[r2SCAN with HSE06 band edges] Dy2ZnS4 in Pnma, Li on Zn's site (remark: further charges may be stable; 4f levels left out): acceptor ionization energy (0/-1) = 0.40 eV, E_CBM - E(0/-1) = 2.92 eV
[r2SCAN with HSE06 band edges] AgZn2GaSe4 in I-42m, Ga on Zn's site, in the growth that favours it most: defect formation energy at mid-gap = 0.19 eV
[r2SCAN meta-GGA] Pd3In7 in Im-3m, In and Pd on each other's sites, charge: 0: site-exchange energy for two neighboring atoms = 1.93 eV
[r2SCAN with HSE06 band edges] LaZnPO in P4/nmm, #129, nickel atom occupying a zinc lattice site (Ni_{Zn}) (remark: further charges may be stable): acceptor ionization energy (0/-1) = 0.80 eV, E_CBM - E(0/-1) = 0.63 eV, E(-1/-2) - E_VBM = 1.21 eV, E_CBM - E(-1/-2) = 0.22 eV
[r2SCAN with HSE06 band edges] Ca4P6O19 in P-1, #2, sulfur atom occupying an oxygen lattice site (S_{O}), most favourable growth environment for this defect, position 2i, (x, y, z) = (0.18, 0.97, 0.44): defect formation energy at mid-gap = 0.92 eV
[r2SCAN meta-GGA] TiSnO4 in Cmmm, (110) surface, ending in O over Ti, from the bulk band edges: IP = 7.9 eV
[r2SCAN meta-GGA] HoBi2O4Cl in P4/mmm, (001) surface, ending in half a plane of Cl over Bi (remark: 4f levels left out): isotropic part of the surface stress tensor (positive for tension) = 0.1 N/m
[r2SCAN meta-GGA] 4H-SiC, phosphorus atom occupying a silicon lattice site paired with a magnesium atom occupying a silicon lattice site (P_{Si}–Mg_{Si}): E(+1/0) - E_VBM = 0.06 eV, acceptor ionization energy (0/-1) = 0.51 eV